Simulation summary

rev-vdW-DF2 predicts that a sheet of SiTe in R-3m (3 layers) has an electronic density of states near the Fermi level (within about 0.2 eV) of 0.109 states/eV per atom.
GGA-PBEsol gives tantalum-site zirconium (site 2 of 2) in calciotantite (CaTa4O11) (1-in-8 replacement) (remark: doubtful) a total spin magnetic moment of the cell of 0.252 Bohr magnetons and a largest local magnetic moment (spin contribution) of 0.022 Bohr magnetons.
LDA gives calcium-site ruthenium in alpha-calcium fluoride (1-in-8 replacement) a total spin magnetic moment of the cell of 4 Bohr magnetons and a largest local magnetic moment (spin contribution) of 3.392 Bohr magnetons.
r²SCAN gives a (0001) film of Y4Ru2Ag (about 8 Å thick (on the ordered crystal's own axes)) a work function Φ of 2.60 eV.
r²SCAN gives a Ru2RhPt(110) slab in #99 (film thickness 3.8 Å) a calculated band-gap energy of 0.00 eV.
SOGGA11 gives titanium-site vanadium in HfTiN2O in #107 (1-in-5 replacement) (remark: doubtful: the moment doesn't fit the electron count, so bands are partly filled on this k-mesh) a calculated maximum gap around the Fermi energy of 0.847 eV and a calculated HOMO-LUMO energy gap ΔE_HL of 0.000 eV.
AM05 predicts that a neutral In vacancy (site 3 of 3) in In3Al5N8 in Cm (48-atom cell) has a total spin magnetic moment of the cell of 3 Bohr magnetons and a largest local magnetic moment (spin contribution) of 0.445 Bohr magnetons.
HSE06 predicts that a Ca3Ag3AsSb2(10-10) slab in #189 (film thickness 12.7 Å) (remark: doubtful: it includes the strain energy of another functional's geometry) has a surface energy γ of 0.82 J/m².
HISS gives the (10-10) surface of Mn2Ge in P63/mmc (7.1 Å film) a calculated band-gap energy of 0.00 eV.
revTPSS predicts that a neutral cadmium vacancy in Mg2CdSn3O6 in #8 (48-atom supercell, elemental reference states) (remark: doubtful: it includes the strain energy of another functional's geometry) has an E_f of 3.98 eV.
r²SCAN predicts that FrLi2AgS2 in #12 has a V/N of 32.8 Å³/atom.
GGA-PBEsol gives a neutral zinc vacancy (site 1 of 6) in MgZn6O7 in #160 (42 atoms/cell) (remark: doubtful: the moment doesn't fit the electron count, so bands are partly filled on this k-mesh) a total spin magnetic moment of the cell of 1.839 Bohr magnetons and a largest local magnetic moment (spin contribution) of 0.318 Bohr magnetons.
GGA-PBEsol predicts that ScCuSSe in #12 has a calculated direct gap E_g,dir of 0.774 eV.
GGA-PBEsol gives a neutral tantalum vacancy (next to 4 Ru and 4 Ta) in Ta3Ru in #225 (32 atoms/cell) an electronic density of states near the Fermi level (within about 0.4 eV) of 0.767 states/eV per atom.
OFR2 predicts that TaSe4 in #15 has an electronic density of states near the Fermi level (within about 0.4 eV) of 0.270 states/eV per atom.
TM predicts that NiPdSi2 in P4mm has a V/N of 12.6 Å³/atom.
HSE06 gives a TaCo2NiSi5(11-20) slab in #156 (film thickness 5.7 Å) (remark: doubtful: it includes the strain energy of another functional's geometry) a surface energy γ of 2.12 J/m².
PBEsol+U gives LaPrLi2In10 in I4/mmm (remark: doubtful: it includes the strain energy of another functional's geometry) a ΔH_mix relative to LaLiIn5 (P4/mmm) and PrLiIn5 (P4/mmm) of 27.87 meV per atom.
CHGNet 0.3.0 (machine-learned potential) gives Au3Cu12Zn10Ag2 in C2/m (close pair) a pair binding energy (negative = bound) of 0.094 eV.
GGA-PBEsol gives a neutral ruthenium vacancy (next to 4 Al and 4 Nb) in TiNb2Ru6Al3 in #139 (24 atoms/cell) an electronic density of states near the Fermi level (within about 0.4 eV) of 0.418 states/eV per atom.
GGA-PBEsol gives a Nb2Rh(101) slab in #140 (film thickness 4.0 Å) a surface energy γ of 2.52 J/m².
HSE06 predicts that neutral interstitial oxygen in SrAu4ZnIn in #119 (28 atoms/cell) has an electronic density of states near the Fermi level (within about 0.4 eV) of 0.255 states/eV per atom.
HSE06 predicts that a (11-20) slab of SrIn2SnO6 (about 11 Å thick, orientation given in the ordered crystal's axes, with sulfur in place of the outermost oxygen) has a calculated direct gap E_g,dir of 2.720 eV.
GGA-PBEsol gives AlB2-type MgB2 in P6/mmm an electronic density of states near the Fermi level (within about 0.4 eV) of 0.215 states/eV per atom.